Simulation summary

Si(111) surface capped with one H per outermost atom and then modified by adding HF at an areal density of 5.2 nm⁻², recoil ejection of SiF3 from the surface, kick along the outward normal to the group SiF3 as a whole, which has 1 Si-Si bond to the surface and whose Si lies 1.13 Å below the highest atom, 1.15 nm² cell at 0 K, one trajectory after a recoil of 6.271 eV by r2SCAN molecular dynamics → kinetic energy of the SiF3 centre-of-mass motion normal to the surface after 14.8 fs 5.87 eV, kinetic energy of the SiF3 centre-of-mass motion normal to the surface after 28.3 fs 5.08 eV, kinetic energy of the SiF3 centre-of-mass motion normal to the surface after 43.3 fs 4.12 eV, kinetic energy of the SiF3 centre-of-mass motion normal to the surface after 61.3 fs 3.04 eV, kinetic energy of the SiF3 centre-of-mass motion normal to the surface after 82.3 fs 1.97 eV, kinetic energy of the SiF3 centre-of-mass motion normal to the surface after 109.3 fs 1.00 eV